First-principles data

Q: What does r2SCAN give for an In atom (bonded to 5 O; 3.92 Å from the defect) at an O vacancy holding two H (charge +2; as one H on metal and a hydroxyl; the missing O was bonded to 4 In; nearest metals In at 2.0 Å, In at 2.1 Å, In at 2.7 Å, In at 2.8 Å and In at 3.8 Å) in a-In2O3 (remark: not checked against measurements; a learned potential made the glass; without the cell's charged background, about 0.2 eV higher per unit of positive charge; with the core hole its sign may differ)?
A: The In 1s binding energy shift without final-state effects, relative to the In average in the defect-free film is 0.06 eV and the In 1s binding energy shift in the initial-state approximation, relative to the same atom without the defect is 0.05 eV.

Task: estimate the r2SCAN result for an In atom (bonded to 4 O; 3.15 Å from the defect) at an O vacancy (charge 0; the missing O was bonded to 3 In and 1 Ga; nearest metals Ga at 1.7 Å, In at 2.0 Å, In at 2.5 Å, In at 2.7 Å and In at 3.2 Å) in amorphous In-Ga-O with In:Ga = 1:1 (remark: not checked against measurements; a learned potential made the glass; it may ionize in a larger cell; with the core hole its sign may differ).
Answer: In 1s binding energy shift without final-state effects, relative to the In average in the defect-free film 0.27 eV and In 1s binding energy shift in the initial-state approximation, relative to the same atom without the defect 0.04 eV

Q: What does r2SCAN give for an In atom (neighbours O at 2.04, 2.04, 2.12 and 2.15 Å; nearest metal Ga at 2.94 Å; 2.48 Å from the defect) at an O vacancy (charge +2; the missing O was bonded to 2 In and 2 Zn; nearest metals Zn at 2.0 Å, In at 2.2 Å, In at 2.5 Å, Zn at 2.6 Å and Ga at 3.1 Å) in a-InGaZnO4 (remark: not checked against measurements; a learned potential made the glass; includes a lasting rearrangement of the glass; without the cell's charged background, about 0.2 eV higher per unit of positive charge; with the core hole its sign may differ)?
A: The In 1s binding energy shift without final-state effects, relative to the In average in the defect-free film is 0.92 eV and the In 1s binding energy shift in the initial-state approximation, relative to the same atom without the defect is 0.83 eV.

Q: What does r2SCAN give for an In atom (bonded to 5 O; 3.89 Å from the defect) at an O vacancy holding two H (charge +2; as one H on metal and a hydroxyl; the missing O was bonded to 2 In and 1 Zn; nearest metals In at 2.0 Å, In at 2.1 Å, Zn at 2.3 Å, In at 3.2 Å and Zn at 3.3 Å) in a-In–Ga–Zn–O with cation ratio In:Ga:Zn = 5:1:3 (remark: not checked against measurements; a learned potential made the glass; without the cell's charged background, about 0.2 eV higher per unit of positive charge; with the core hole its sign may differ)?
A: The In 1s binding energy shift without final-state effects, relative to the In average in the defect-free film is 0.15 eV and the In 1s binding energy shift in the initial-state approximation, relative to the same atom without the defect is 0.09 eV.

Task: estimate the r2SCAN result for an In atom (neighbours O at 2.14, 2.20, 2.21, 2.33, 2.41 and 2.48 Å; H at 1.84 Å; nearest metal In at 3.33 Å; 1.84 Å from the defect) at interstitial H (charge -1; as H on metal; nearest metals In at 1.8 Å, In at 2.0 Å, Ga at 2.8 Å, In at 3.0 Å and Ga at 3.7 Å) in amorphous In-Ga-O with In:Ga = 3:1 (remark: not checked against measurements; a learned potential made the glass; usually not the lowest form at this charge; without the cell's charged background, about 0.2 eV higher per unit of positive charge; with the core hole its sign may differ).
Answer: In 1s binding energy shift without final-state effects, relative to the In average in the defect-free film -0.08 eV and In 1s binding energy shift in the initial-state approximation, relative to the same atom without the defect 0.05 eV

Task: estimate the r2SCAN result for an In atom (bonded to 6 O; to 5 O without the defect; 3.52 Å from the defect) at interstitial H (charge -1; as H on metal; nearest metals In at 1.8 Å, In at 1.9 Å, Ga at 3.1 Å, Ga at 3.3 Å and In at 3.3 Å) in a-In–Ga–Zn–O with cation ratio In:Ga:Zn = 10:1:1 (remark: not checked against measurements; a learned potential made the glass; usually not the lowest form at this charge; includes a lasting rearrangement of the glass; without the cell's charged background, about 0.2 eV higher per unit of positive charge; with the core hole its sign may differ).
Answer: In 1s binding energy shift without final-state effects, relative to the In average in the defect-free film -0.17 eV and In 1s binding energy shift in the initial-state approximation, relative to the same atom without the defect 0.18 eV

Q: What does r2SCAN give for an In atom (with a share of the trapped electrons; neighbours O at 2.12, 2.20, 2.27, 2.31 and 2.48 Å; nearest metal In at 2.91 Å; 4.33 Å from the defect) at interstitial H (charge -1; as a hydroxyl; nearest metals Zn at 2.1 Å, Zn at 2.3 Å, Ga at 2.3 Å, In at 2.7 Å and In at 3.0 Å) in a-In–Ga–Zn–O with cation ratio In:Ga:Zn = 2:1:1 (remark: not checked against measurements; a learned potential made the glass; it may ionize in a larger cell; metals trap two of the electrons, and in HSE06 such forms are almost never as stable as charge +1; without the cell's charged background, about 0.2 eV higher per unit of positive charge; with the core hole its sign may differ)?
A: The In 1s binding energy shift without final-state effects, relative to the In average in the defect-free film is -0.08 eV and the In 1s binding energy shift in the initial-state approximation, relative to the same atom without the defect is -0.18 eV.

Q: What does r2SCAN give for an In atom (bonded to 5 O; 3.48 Å from the defect) at an O vacancy holding one H (charge +1; as H on metal; the missing O was bonded to 2 In and 2 Ga; nearest metals Ga at 1.8 Å, Ga at 2.2 Å, In at 2.3 Å, In at 2.7 Å and Ga at 3.5 Å) in amorphous In-Ga-O with In:Ga = 1:2 (remark: not checked against measurements; a learned potential made the glass; includes a lasting rearrangement of the glass; without the cell's charged background, about 0.2 eV higher per unit of positive charge; with the core hole its sign may differ)?
A: The In 1s binding energy shift without final-state effects, relative to the In average in the defect-free film is 0.22 eV and the In 1s binding energy shift in the initial-state approximation, relative to the same atom without the defect is 0.28 eV.

Task: estimate the r2SCAN result for an In atom (bonded to 6 O; 2.99 Å from the defect) at interstitial H (charge -1; as H on metal; nearest metals Zn at 1.7 Å, In at 1.9 Å, In at 3.0 Å, In at 3.3 Å and Ga at 3.4 Å) in amorphous In-Ga-Zn oxide (In:Ga:Zn = 3:1:1) (remark: not checked against measurements; a learned potential made the glass; usually not the lowest form at this charge; without the cell's charged background, about 0.2 eV higher per unit of positive charge; with the core hole its sign may differ).
Answer: In 1s binding energy shift without final-state effects, relative to the In average in the defect-free film 0.77 eV and In 1s binding energy shift in the initial-state approximation, relative to the same atom without the defect -0.02 eV

Q: What does r2SCAN give for an In atom (bonded to 4 O; to 5 O without the defect; 2.98 Å from the defect) at an O vacancy (charge 0; the missing O was bonded to 2 In, 1 Ga and 1 Zn; nearest metals Zn at 1.7 Å, Ga at 1.7 Å, In at 2.6 Å, In at 3.0 Å and In at 3.7 Å) in a-In–Ga–Zn–O with cation ratio In:Ga:Zn = 3:2:1 (remark: not checked against measurements; a learned potential made the glass; with the core hole its sign may differ)?
A: The In 1s binding energy shift without final-state effects, relative to the In average in the defect-free film is 0.02 eV and the In 1s binding energy shift in the initial-state approximation, relative to the same atom without the defect is -0.09 eV.

Q: What does r2SCAN give for an In atom (bonded to 6 O; 3.97 Å from the defect) at an O vacancy holding two H (charge +2; as one H on metal and a hydroxyl; the missing O was bonded to 1 In and 3 Zn; nearest metals Zn at 2.0 Å, Zn at 2.3 Å, Zn at 2.4 Å, In at 2.4 Å and Zn at 3.2 Å) in amorphous In-Zn oxide (In:Zn = 1:3) (remark: not checked against measurements; a learned potential made the glass; without the cell's charged background, about 0.2 eV higher per unit of positive charge; with the core hole its sign may differ)?
A: The In 1s binding energy shift without final-state effects, relative to the In average in the defect-free film is 0.04 eV and the In 1s binding energy shift in the initial-state approximation, relative to the same atom without the defect is 0.18 eV.

Task: estimate the r2SCAN result for an In atom (bonded to 5 O; 2.96 Å from the defect) at interstitial H (charge -1; as H on metal; nearest metals Zn at 1.7 Å, In at 2.0 Å, In at 2.8 Å, In at 3.0 Å and Zn at 3.1 Å) in a-In–Ga–Zn–O with cation ratio In:Ga:Zn = 5:1:6 (remark: not checked against measurements; a learned potential made the glass; usually not the lowest form at this charge; without the cell's charged background, about 0.2 eV higher per unit of positive charge; with the core hole its sign may differ).
Answer: In 1s binding energy shift without final-state effects, relative to the In average in the defect-free film 0.56 eV and In 1s binding energy shift in the initial-state approximation, relative to the same atom without the defect 0.05 eV

Q: What does r2SCAN give for an In atom (bonded to 6 O; 2.80 Å from the defect) at interstitial H (charge -1; as a hydroxyl; nearest metals Zn at 2.4 Å, Ga at 2.5 Å, Ga at 2.6 Å, In at 2.8 Å and Ga at 2.8 Å) in amorphous In-Ga-Zn oxide (In:Ga:Zn = 2:1:2) (remark: not checked against measurements; a learned potential made the glass; the structure isn't a minimum in HSE06; it may ionize in a larger cell; metals trap two of the electrons, and in HSE06 such forms are almost never as stable as charge +1; includes a lasting rearrangement of the glass; without the cell's charged background, about 0.2 eV higher per unit of positive charge; with the core hole its sign may differ)?
A: The In 1s binding energy shift without final-state effects, relative to the In average in the defect-free film is -0.20 eV and the In 1s binding energy shift in the initial-state approximation, relative to the same atom without the defect is 0.19 eV.

Task: estimate the r2SCAN result for an In atom (bonded to 5 O; 3.28 Å from the defect) at interstitial H (charge -1; as H on metal; nearest metals In at 1.8 Å, Ga at 2.2 Å, Zn at 2.3 Å, In at 3.1 Å and In at 3.3 Å) in a-In–Ga–Zn–O with cation ratio In:Ga:Zn = 3:1:2 (remark: not checked against measurements; a learned potential made the glass; usually not the lowest form at this charge; without the cell's charged background, about 0.2 eV higher per unit of positive charge; with the core hole its sign may differ).
Answer: In 1s binding energy shift without final-state effects, relative to the In average in the defect-free film 0.24 eV and In 1s binding energy shift in the initial-state approximation, relative to the same atom without the defect -0.11 eV

Task: estimate the r2SCAN result for an In atom (bonded to 6 O; 3.08 Å from the defect) at an O vacancy holding one H (charge +1; as H on metal; the missing O was bonded to 1 In and 2 Ga; nearest metals Ga at 2.1 Å, Ga at 2.5 Å, In at 3.1 Å, Ga at 3.2 Å and Ga at 3.6 Å) in amorphous In-Ga-O with In:Ga = 2:1 (remark: not checked against measurements; a learned potential made the glass; without the cell's charged background, about 0.2 eV higher per unit of positive charge; with the core hole its sign may differ).
Answer: In 1s binding energy shift without final-state effects, relative to the In average in the defect-free film 0.18 eV and In 1s binding energy shift in the initial-state approximation, relative to the same atom without the defect 0.05 eV

Q: What does r2SCAN give for an In atom (bonded to 6 O; 3.59 Å from the defect) at interstitial H (charge -1; as a hydroxyl; nearest metals Ga at 2.5 Å, Ga at 2.6 Å, Ga at 2.6 Å, In at 2.7 Å and Ga at 3.4 Å) in a-In–Ga–Zn–O with cation ratio In:Ga:Zn = 1:2:1 (remark: not checked against measurements; a learned potential made the glass; metals trap two of the electrons, and in HSE06 such forms are almost never as stable as charge +1; includes a lasting rearrangement of the glass; without the cell's charged background, about 0.2 eV higher per unit of positive charge; with the core hole its sign may differ)?
A: The In 1s binding energy shift without final-state effects, relative to the In average in the defect-free film is -0.17 eV and the In 1s binding energy shift in the initial-state approximation, relative to the same atom without the defect is -0.03 eV.